Formula	System	Functional	Remark	Result
an isolated pair of neutral Na and Ar atoms	lowest electronic state found, relative to the separate atoms	scalar-relativistic ωB97M-V	not checked against measurements	interatomic potential energy U(r) at r = 1.5 Å 10.42 eV; interatomic potential energy U(r) at r = 1.6 Å 7.156 eV; interatomic potential energy U(r) at r = 1.8 Å 3.378 eV; interatomic potential energy U(r) at r = 2 Å 1.635 eV; interatomic potential energy U(r) at r = 2.2 Å 0.837 eV; interatomic potential energy U(r) at r = 2.4 Å 0.466 eV
an isolated pair of neutral Cr and Ag atoms	lowest electronic state found, relative to the separate atoms	scalar-relativistic Hartree-Fock	not checked against measurements	interatomic potential energy U(r) at r = 1.2 Å 59.24 eV; interatomic potential energy U(r) at r = 1.3 Å 40.43 eV; interatomic potential energy U(r) at r = 1.4 Å 27.22 eV; interatomic potential energy U(r) at r = 1.5 Å 18.53 eV; interatomic potential energy U(r) at r = 1.6 Å 12.78 eV; interatomic potential energy U(r) at r = 1.8 Å 5.987 eV